DFT results

NiCoPt6Si8 (#8) | GGA-PBEsol | mean distance from Ni to its 10 nearest neighbours: 2.588 Å | mean distance from Co to its 10 nearest neighbours: 2.563 Å